First-principles data

When the reaction MoCl5 → MoCl4* + Cl* at a full inhibitor layer of 1,2-ethanedithiol (bound by ethanedithiol → C2H5S2* + ½ H2; 3.4 per nm²), less one molecule per cell, on W(110) (clean surface) (cell footprint 1.48 nm²) is calculated with rev-vdW-DF2//r2SCAN+rVV10 (remark: not checked against measurements; other bonds change too; the inhibitors move aside, over an unknown barrier), the reaction energy from the separated reactants to the adsorbed products is -5.56 eV.
When (cyclopentadienyl)indium adsorbed on a full inhibitor layer of aniline (bound by aniline → C6H6N* + ½ H2; 4.5 per nm²), less one molecule per cell, on bare TiN(100) surface (surface cell area 1.78 nm², p = 10 Pa) is calculated with transition-state theory on rev-vdW-DF2//r2SCAN+rVV10 (remark: not checked against measurements; its electronic state is in doubt; with estimated vibrations), the log10 of the equilibrium site occupancy (fraction of sites) by the intact molecule at 250 °C, neglecting reactions is -8.6.
We ran transition-state theory on rev-vdW-DF2//r2SCAN+rVV10 on the reaction O-H* + Hf(NEtMe)4 → O-Hf(NEtMe)3* + HNEtMe (Hf(NEtMe)4 = tetrakis(ethylmethylamido)hafnium) on α-cristobalite SiO2(101) with 4.9 Q³ silanols per nm² (surface cell area 1.63 nm², p = 10 Pa) (remark: this method missed its lab check on sticking probabilities; an upper limit; no saddle was found) and found that its log10 of the probability of reaction per gas-surface collision at 250 °C is 0.0.
When the reaction O-H* + MoCp2H2 → O-MoH2(C5H5)* + CpH (MoCp2H2 = bis(cyclopentadienyl)dihydridomolybdenum) on amorphous HfO2 with 6.7 OH per nm² (1.19 nm² cell, gas at 10 Pa) is calculated with transition-state theory on optB88-vdW//r2SCAN+rVV10 (remark: r2SCAN+rVV10 missed its lab check on sticking probabilities; one patch of a glass that a learned potential made), the common logarithm of the forward reaction rate coefficient (per second, from the adsorbed state) at 250 °C is -6.0.